First-principles data

zinc blende gallium arsenide (F4̄3m), F atom occupying an As lattice site, total magnetic moment 0 μB for q = +2 and 1 μB for q = +1 by HISS (remark: one charge is never the lowest (negative U); such barriers missed their lab check, and real ones can be far lower) => classical capture barrier from the configuration-coordinate curves (hole capture at charge +1) 0.07 eV, Marcus capture barrier (hole capture at charge +1) 0.13 eV
cubic BAs (F-43m), vacancy of As, net spin 1 μB at charge 0 and 0 μB at charge -1 by hybrid DFT (HSE06) (remark: the same atoms are lower as another defect; the spin is unsure; may be a broken-symmetry spin state; such barriers missed their lab check, and real ones can be far lower) => classical capture barrier from the configuration-coordinate curves (electron capture at charge 0) 2.14 eV, Marcus capture barrier (electron capture at charge 0) 1.76 eV
zinc blende gallium phosphide, Ti atom occupying a Ga lattice site, total magnetic moment 0 μB for q = +1 and 1 μB for q = 0 by DFT (r2SCAN) (remark: such barriers missed their lab check, and real ones can be far lower) => classical capture barrier from the configuration-coordinate curves (hole capture at charge 0) 0.46 eV, Marcus capture barrier (hole capture at charge 0) 0.43 eV
alpha-quartz silica (P3₂21), interstitial B atom, spin-polarized, total moment 0 μB at charge state -1 and 1 μB at charge state -2, not the lowest-energy structure but a metastable one at charge state -2 by DD-r2SCAN (remark: such barriers missed their lab check, and real ones can be far lower) => classical capture barrier from the configuration-coordinate curves (electron capture at charge -1) 0.00 eV, Marcus capture barrier (electron capture at charge -1) 0.00 eV
hexagonal lanthanum oxide (P3̄m1), Cu atom occupying a La lattice site, total magnetic moment 1 μB for q = -1 and 0 μB for q = -2 by DD-r2SCAN (remark: it has rearranged away from the named sites; one vibration describes it poorly; such barriers missed their lab check, and real ones can be far lower) => classical capture barrier from the configuration-coordinate curves (electron capture at charge -1) 0.14 eV, Marcus capture barrier (electron capture at charge -1) 0.12 eV
diamond cubic Si (Fd-3m), Ga on Si's site next to In on Si's site, net spin 1 μB at charge -1 and 0 μB at charge -2 by DD-r2SCAN (remark: the pair isn't bound at some charges; from an extrapolated curve; such barriers missed their lab check, and real ones can be far lower) => classical capture barrier from the configuration-coordinate curves (hole capture at charge -2) 2.45 eV
tetragonal strontium titanate (I4/mcm), Tc atom occupying a Ti lattice site, total magnetic moment 3 μB for q = 0 and 2 μB for q = -1 by HISS (remark: depends on the cell's size; may include a distortion of the host itself; such barriers missed their lab check, and real ones can be far lower) => classical capture barrier from the configuration-coordinate curves (electron capture at charge 0) 0.10 eV
rutile SnO2 (P42/mnm), Mg on Sn's site, net spin 1 μB at charge -1 and 0 μB at charge -2 by hybrid DFT (HSE06) (remark: such barriers missed their lab check, and real ones can be far lower) => classical capture barrier from the configuration-coordinate curves (electron capture at charge -1) 0.03 eV, Marcus capture barrier (electron capture at charge -1) 0.09 eV
sinoite (disilicon dinitride oxide), Mn atom occupying a Si lattice site, total magnetic moment 4 μB for q = -1 and 5 μB for q = -2 by DFT (r2SCAN) (remark: such barriers missed their lab check, and real ones can be far lower) => classical capture barrier from the configuration-coordinate curves (electron capture at charge -1) 0.42 eV, Marcus capture barrier (electron capture at charge -1) 0.38 eV, Marcus capture barrier (hole capture at charge -2) 1.60 eV
wurtzite AlN (P63mc), Zn on Al's site next to interstitial H, net spin 1 μB at charge +1 and 0 μB at charge 0 by DD-r2SCAN (remark: such barriers missed their lab check, and real ones can be far lower) => classical capture barrier from the configuration-coordinate curves (hole capture at charge 0) 0.00 eV, Marcus capture barrier (hole capture at charge 0) 0.01 eV
wurtzite BeO (P63mc), F on O's site, net spin 1 μB at charge -2 and 0 μB at charge -3, in a metastable form at charge -2 by HISS (remark: it has rearranged away from the named sites; one charge is never the lowest (negative U); one vibration describes it poorly; such barriers missed their lab check, and real ones can be far lower) => classical capture barrier from the configuration-coordinate curves (electron capture at charge -2) 0.05 eV, Marcus capture barrier (electron capture at charge -2) 0.02 eV
monoclinic HfO2 (P21/c), vacancy of Hf next to interstitial H, net spin 0 μB at charge +1 and 1 μB at charge 0, in a metastable form at charge +1 by DD-r2SCAN (remark: may be a broken-symmetry spin state; the host also self-traps holes; from an extrapolated curve; such barriers missed their lab check, and real ones can be far lower) => classical capture barrier from the configuration-coordinate curves (hole capture at charge 0) 0.05 eV, Marcus capture barrier (hole capture at charge 0) 0.06 eV
cubic yttrium oxide, missing Y atom, Y site with O coordination number 6 and average bond distance 2.28 Å, supercell moment 0 μB for charge -1, 1 μB for charge -2, metastable atomic arrangement for charge -2 by DFT (r2SCAN) (remark: one charge is never the lowest (negative U); one vibration describes it poorly; from an extrapolated curve; such barriers missed their lab check, and real ones can be far lower) => classical capture barrier from the configuration-coordinate curves (electron capture at charge -1) 0.03 eV
B1 magnesium oxide, Re atom occupying a Mg lattice site, total magnetic moment 2 μB for q = +1 and 1 μB for q = 0 by hybrid DFT (HSE06) (remark: the carrier changes its orbital on the way; from an extrapolated curve; such barriers missed their lab check, and real ones can be far lower) => classical capture barrier from the configuration-coordinate curves (electron capture at charge +1) 0.10 eV, classical capture barrier from the configuration-coordinate curves (hole capture at charge 0) 2.35 eV
4H-silicon carbide, Cl atom occupying a C lattice site paired with an As atom occupying a Si lattice site, on the hexagonal site of Si and the quasi-cubic site of C, magnetic moment 0 μB at charge +2 and 1 μB at charge +1, metastable configuration at charge +1 by HISS (remark: such barriers missed their lab check, and real ones can be far lower) => classical capture barrier from the configuration-coordinate curves (hole capture at charge +1) 2.33 eV, Marcus capture barrier (hole capture at charge +1) 1.69 eV
HfZrO4 (Pc), Ga on Hf's site next to a vacancy of O, on the O site with 2 Hf + 1 Zr neighbours at a mean 2.11 Å, net spin 0 μB at charge +1 and 1 μB at charge 0, in a metastable form at charge +1 by HISS (remark: one charge is never the lowest (negative U); such barriers missed their lab check, and real ones can be far lower) => classical capture barrier from the configuration-coordinate curves (electron capture at charge +1) 0.07 eV, Marcus capture barrier (electron capture at charge +1) 0.01 eV
IGZO (InGaZnO₄) (P2/m), interstitial F atom paired with a Mg atom occupying a Zn lattice site, ordered cation arrangement, net magnetization 1 μB (q = 0), 0 μB (q = -1) by hybrid DFT (HSE06) (remark: the same atoms are lower as another defect; such barriers missed their lab check, and real ones can be far lower) => classical capture barrier from the configuration-coordinate curves (electron capture at charge 0) 0.01 eV
β-gallium oxide, missing Ga atom paired with a Zr atom occupying a Ga lattice site, first Ga site 4-coordinate by O, mean 1.84 Å, second Ga site 4-coordinate by O, mean 1.84 Å, spin-only moments 2 μB (charge +2) and 1 μB (charge +1) by DD-r2SCAN (remark: the same atoms are lower as another defect; one charge is never the lowest (negative U); the pair isn't bound at some charges; the carrier changes its orbital on the way; one vibration describes it poorly; from an extrapolated curve; such barriers missed their lab check, and real ones can be far lower) => classical capture barrier from the configuration-coordinate curves (electron capture at charge +2) 0.16 eV
rhombohedral LaAlO3 (R-3c), Cu on Al's site, net spin 1 μB at charge -1 and 0 μB at charge -2 by DFT (r2SCAN) (remark: such barriers missed their lab check, and real ones can be far lower) => classical capture barrier from the configuration-coordinate curves (electron capture at charge -1) 0.00 eV, Marcus capture barrier (electron capture at charge -1) 0.00 eV, Marcus capture barrier (hole capture at charge -2) 1.50 eV
alpha-alumina (R3̄c), Cl atom occupying an O lattice site, total magnetic moment 1 μB for q = 0 and 0 μB for q = -1 by DFT (r2SCAN) (remark: one charge is never the lowest (negative U); such barriers missed their lab check, and real ones can be far lower) => classical capture barrier from the configuration-coordinate curves (electron capture at charge 0) 0.18 eV
hexagonal gallium nitride, missing Ga atom paired with a Mg atom occupying a Ga lattice site, total magnetic moment 2 μB for q = -2 and 1 μB for q = -3 by HISS (remark: the pair isn't bound at some charges; such barriers missed their lab check, and real ones can be far lower) => classical capture barrier from the configuration-coordinate curves (electron capture at charge -2) 0.15 eV, Marcus capture barrier (electron capture at charge -2) 0.17 eV, Marcus capture barrier (hole capture at charge -3) 1.24 eV
bixbyite indium oxide, Au atom occupying an In lattice site, In site with O coordination number 6 and average bond distance 2.18 Å, supercell moment 1 μB for charge +1, 0 μB for charge 0, metastable atomic arrangement for charge 0 by HISS (remark: one charge is never the lowest (negative U); such barriers missed their lab check, and real ones can be far lower) => classical capture barrier from the configuration-coordinate curves (electron capture at charge +1) 0.01 eV, Marcus capture barrier (electron capture at charge +1) 0.03 eV
c-boron nitride, interstitial H atom, spin-polarized, total moment 1 μB at charge state 0 and 0 μB at charge state -1, not the lowest-energy structure but a metastable one at charge state 0 by DD-r2SCAN (remark: such barriers missed their lab check, and real ones can be far lower) => classical capture barrier from the configuration-coordinate curves (electron capture at charge 0) 1.29 eV, Marcus capture barrier (electron capture at charge 0) 0.12 eV, Marcus capture barrier (hole capture at charge -1) 1.06 eV
rutile (titanium dioxide), Re atom occupying a Ti lattice site, total magnetic moment 3 μB for q = 0 and 4 μB for q = -1 by hybrid DFT (HSE06) (remark: the spin is unsure; depends on the cell's size; from an extrapolated curve; such barriers missed their lab check, and real ones can be far lower) => classical capture barrier from the configuration-coordinate curves (electron capture at charge 0) 0.08 eV, Marcus capture barrier (electron capture at charge 0) 0.08 eV
diamond-cubic germanium (Fd3̄m), N on a lattice site paired with C on a lattice site, total magnetic moment 1 μB for q = 0 and 0 μB for q = -1 by DFT (r2SCAN) (remark: such barriers missed their lab check, and real ones can be far lower) => classical capture barrier from the configuration-coordinate curves (electron capture at charge 0) 0.11 eV, Marcus capture barrier (electron capture at charge 0) 0.08 eV, Marcus capture barrier (hole capture at charge -1) 0.03 eV
monoclinic zirconia, Zn atom occupying a Zr lattice site, total magnetic moment 1 μB for q = -1 and 0 μB for q = -2 by hybrid DFT (HSE06) (remark: one charge is never the lowest (negative U); the host also self-traps holes; from an extrapolated curve; such barriers missed their lab check, and real ones can be far lower) => classical capture barrier from the configuration-coordinate curves (hole capture at charge -2) 0.00 eV, Marcus capture barrier (hole capture at charge -2) 0.01 eV
wurtzite zinc oxide (P6₃mc), interstitial H atom paired with a F atom occupying an O lattice site, total magnetic moment 1 μB for q = +1 and 0 μB for q = 0 by hybrid DFT (HSE06) (remark: one charge is never the lowest (negative U); the pair isn't bound at some charges; one vibration describes it poorly; from an extrapolated curve; such barriers missed their lab check, and real ones can be far lower) => classical capture barrier from the configuration-coordinate curves (hole capture at charge 0) 0.00 eV
zinc blende SiGe, interstitial O atom paired with a missing Si atom, ordered compound, not a random alloy, M_tot(q = 0) = 0 μB, M_tot(q = -1) = 1 μB by hybrid DFT (HSE06) (remark: the same atoms are lower as another defect; from an extrapolated curve; such barriers missed their lab check, and real ones can be far lower) => classical capture barrier from the configuration-coordinate curves (electron capture at charge 0) 0.35 eV